Simulation summary

* the gas-phase reaction Zr(OMe)4(NH3) → Zr(OMe)4 + NH3: a collision-limit estimate on ωB97M(2)//PBE0-D3(BJ) (remark: not checked against measurements) log10 of an upper bound on the high-pressure rate constant in s⁻¹ (200 °C) 10.4, log10 of an upper bound on the high-pressure rate constant in s⁻¹ (300 °C) 11.4, log10 of an upper bound on the high-pressure rate constant in s⁻¹ (400 °C) 12.0
* the gas-phase reaction GeMe3(dmp) → GeMe3 + dmp, dmp: 3-dimethylaminopropyl: a collision-limit estimate on CCSD(T)//PBE0-D3(BJ) (remark: not checked against measurements) log10 of an upper bound on the high-pressure rate constant in s⁻¹ (200 °C) -16.0, log10 of an upper bound on the high-pressure rate constant in s⁻¹ (300 °C) -9.6, log10 of an upper bound on the high-pressure rate constant in s⁻¹ (400 °C) -5.1
* gas-phase reaction [Mg(iPr)2]2 → 2 Mg(iPr)2: a collision-limit estimate on ωB97M-V//PBE0-D3(BJ) (remark: not checked against measurements) log10 of an upper bound on the high-pressure rate constant in s⁻¹ (200 °C) 7.6, log10 of an upper bound on the high-pressure rate constant in s⁻¹ (300 °C) 9.8, log10 of an upper bound on the high-pressure rate constant in s⁻¹ (400 °C) 11.3
* gas-phase reaction HfCl3 → HfCl2 + Cl: a collision-limit estimate on ωB97M(2)//PBE0-D3(BJ) (remark: not checked against measurements) log10 of an upper bound on the high-pressure rate constant in s⁻¹ (200 °C) -38.7, log10 of an upper bound on the high-pressure rate constant in s⁻¹ (300 °C) -29.1, log10 of an upper bound on the high-pressure rate constant in s⁻¹ (400 °C) -22.3
* gas-phase reaction GeMe3(OtBu) → GeMe3 + OtBu: a collision-limit estimate on r2SCAN-D4//PBE0-D3(BJ) (remark: not checked against measurements) log10 of an upper bound on the high-pressure rate constant in s⁻¹ (200 °C) -20.7, log10 of an upper bound on the high-pressure rate constant in s⁻¹ (300 °C) -13.7, log10 of an upper bound on the high-pressure rate constant in s⁻¹ (400 °C) -8.7
* gas-phase reaction YCl3(NHMe2) → YCl3 + HNMe2: a collision-limit estimate on ωB97M(2)//PBE0-D3(BJ) (remark: not checked against measurements) log10 of an upper bound on the high-pressure rate constant in s⁻¹ (200 °C) -0.1, log10 of an upper bound on the high-pressure rate constant in s⁻¹ (300 °C) 3.1, log10 of an upper bound on the high-pressure rate constant in s⁻¹ (400 °C) 5.3
* the gas-phase reaction AlF(OH)2 → Al(OH)2 + F: a collision-limit estimate on PBE0-D3(BJ) (remark: not checked against measurements) log10 of an upper bound on the high-pressure rate constant in s⁻¹ (200 °C) -52.3, log10 of an upper bound on the high-pressure rate constant in s⁻¹ (300 °C) -40.3, log10 of an upper bound on the high-pressure rate constant in s⁻¹ (400 °C) -31.8
* gas-phase reaction Ge(guan)2 → Ge(guan) + guan, guan: N,N'-diisopropyl-2-dimethylamidoguanidinato: a collision-limit estimate on ωB97M-V//PBE0-D3(BJ) (remark: not checked against measurements) log10 of an upper bound on the high-pressure rate constant in s⁻¹ (200 °C) -10.8, log10 of an upper bound on the high-pressure rate constant in s⁻¹ (300 °C) -5.2, log10 of an upper bound on the high-pressure rate constant in s⁻¹ (400 °C) -1.2
* gas-phase reaction SiH3(Me-amd) → SiH2(Me-amd) + H, Me-amd: N,N'-dimethylacetamidinato: a collision-limit estimate on ωB97M(2)//PBE0-D3(BJ) (remark: not checked against measurements) log10 of an upper bound on the high-pressure rate constant in s⁻¹ (200 °C) -25.4, log10 of an upper bound on the high-pressure rate constant in s⁻¹ (300 °C) -18.0, log10 of an upper bound on the high-pressure rate constant in s⁻¹ (400 °C) -12.7
* gas-phase reaction SnH2Br2 → SnH2Br + Br: a collision-limit estimate on ωB97M(2)//PBE0-D3(BJ) (remark: not checked against measurements) log10 of an upper bound on the high-pressure rate constant in s⁻¹ (200 °C) -19.2, log10 of an upper bound on the high-pressure rate constant in s⁻¹ (300 °C) -12.9, log10 of an upper bound on the high-pressure rate constant in s⁻¹ (400 °C) -8.5
* gas-phase reaction WEtF5 → WF5 + Et: a collision-limit estimate on ωB97M-V//PBE0-D3(BJ) (remark: not checked against measurements) log10 of an upper bound on the high-pressure rate constant in s⁻¹ (200 °C) 0.3, log10 of an upper bound on the high-pressure rate constant in s⁻¹ (300 °C) 3.8, log10 of an upper bound on the high-pressure rate constant in s⁻¹ (400 °C) 6.2
* the gas-phase reaction HfEt3 → HfEt2 + Et: a collision-limit estimate on CCSD(T)//PBE0-D3(BJ) (remark: not checked against measurements) log10 of an upper bound on the high-pressure rate constant in s⁻¹ (200 °C) -9.9, log10 of an upper bound on the high-pressure rate constant in s⁻¹ (300 °C) -4.8, log10 of an upper bound on the high-pressure rate constant in s⁻¹ (400 °C) -1.2